| Crystal | Space group | Case | Functional | Remark | Result |
|---|---|---|---|---|---|
| Cu2ZnI4 | I-42m | (101) surface, 21.3 Å film | sX-LDA | - | electron affinity (EA) 3.39 eV |
| La9ScSn2 | P4/mmm | neutral La-site vacancy (site 4 of 4), 24-atom cell | HISS | - | average DOS within approximately ±0.4 eV of the Fermi level 0.971 states/eV per atom |
| In3Al3B2N8 | Cmm2 | substitutional Pb on the In site (site 2 of 2), 1 in 6 | LDA | doubtful | calculated widest band gap in the vicinity of the Fermi level 0.303 eV |
| V4Mo5 | I4/mmm | (110) surface, 6.5 Å film | PBEsol | - | work function Φ 4.79 eV |